DFT results

At the PBEsol ΔSCF on r²SCAN+rVV10 geometries level, a surface Zn atom (bonded to 2 O and F, and to Cl of the adsorbate; 1.2 Å below the adsorbate-free surface's top heavy atom) beside reacted SiH2Cl2 (split into ClFH2Si (with F from the slab, with no bond to the surface) and Cl (on Zn)) on fluorinated wurtzite ZnO(10-10) (F coverage 11.9 nm⁻²) (coverage 0.75 per nm²) (remark: its lab check passed, but had no case like this; the surface is metastable, as it has a lower form; other products may be lower) shows a Zn 2p3/2 binding energy shift relative to the substrate peak of 0.34 eV.